DFT results

Q: What does r2SCAN molecular dynamics give for the recoil ejection of Si from the surface of silicon (100)-(2×1) whose dimers each carry one NH₂ and one hydrogen, with all NH₂ on one side of the row (θ = 0° kick along the outward normal to Si, 13.48 eV, anchored by 4 Si-Si bonds, 3.49 Å below the highest atom, 1.18 nm² cell, 0 K, single trajectory)?
A: The local magnetic moment in the atomic spheres of the Si at 5.71 fs is 0.00 Bohr magnetons, the local magnetic moment in the atomic spheres of the Si at 12.06 fs is 0.00 Bohr magnetons, the local magnetic moment in the atomic spheres of the Si at 18.11 fs is 0.00 Bohr magnetons, the local magnetic moment in the atomic spheres of the Si at 26.26 fs is 0.00 Bohr magnetons, the local magnetic moment in the atomic spheres of the Si at 34.95 fs is 0.03 Bohr magnetons and the local magnetic moment in the atomic spheres of the Si at 45.81 fs is 0.25 Bohr magnetons.